## Ba12Ga3AlTe2O24 (space group Amm2, orthorhombic)
r2SCAN+rVV10 results
theoretical density: 6.45 g cm⁻³
decomposition energy (negative if stable): 30 meV/atom
cohesive energy Ec: 5.36 eV/atom

## Ti2Nb2C3 (space group C2/m, monoclinic)
r²SCAN results
theoretical density: 6.25 g cm⁻³
decomposition energy (negative if stable): 11 meV/atom
cohesive energy Ec: 7.25 eV/atom
D(EF): 0.32 per eV per atom

## Ru2NbO6 (space group P-421m, tetragonal)
r²SCAN results
theoretical density: 6.57 g cm⁻³
cohesive energy Ec: 5.79 eV/atom
D(EF): 0.165 per eV per atom

## Ag3AuIn2(SO4)6 (space group C2/m)
r2SCANh results
theoretical density: 4.53 g cm⁻³
decomposition energy (negative if stable): 30 meV/atom